one-shot HSE06 on r2SCAN+rVV10 orbitals and geometries predicts that a freestanding rutile-type TiO2 (P42/mnm) nanosheet with (110) faces and a thickness of 6 cation layers (2×1 cell, bare, doped with 1 N for O and 1 F for O per 38 Å² cell, dopants in the middle layers) (remark: not checked against measurements) has an E_sol(N), HF and NH3 consumed, H2O released of 1.453 eV per N.

one-shot HSE06 on r2SCAN+rVV10 orbitals and geometries gives a free-standing (111) film of 6 cation layers cut from polar orthorhombic (Pca21) ZrO2 (polar axis c, with 1 × (OH⁻ added on the positive face and H⁺ added on the negative face), doped with 2 N for O and 1 O vacancy per 46 Å² cell, dopants in the outermost cation layer at the polarization's positive face) (remark: not checked against measurements; includes a lasting rearrangement of the host) a reaction energy for N doping by NH3 with H2O given off of 1.855 eV per N.

LDA on r2SCAN+rVV10 geometries gives the 7-cation-layer free-standing (0001) slab of hexagonal wurtzite ZnO (P63mc) (2×2 cell, with 2 × (OH⁻ added on the positive face and H⁺ added on the negative face), doped with 2 N for O and 1 O vacancy per 36 Å² cell, dopants in the middle layers) (remark: not checked against measurements; unsure, as the film's gap is nearly or fully closed in r2SCAN+rVV10) a reaction energy for N doping by NH3 with H2O given off of 2.965 eV per N.